{"compound": "Mo₄GaTe₄Se₄", "space_group": "F-43m, #216", "system": "biaxially strained by +0.75% in the (001) plane", "method": "TM", "electronic density of states near the Fermi level (within about 0.4 eV) [states/eV per atom]": 0.551}
{"compound": "Pt₃Ni₂CuAl₆", "space_group": "Cmmm, #65", "method": "r²SCAN", "electronic density of states near the Fermi level (within about 0.4 eV) [states/eV per atom]": 0.334}